Calculated properties

DFT (r2SCAN) run on hexagonal Sc2CI [#194] finished: bulk modulus = 81 GPa
DFT (r2SCAN) run on tetragonal ThGeO [#129] finished: volume per atom = 20.4 Å^3/atom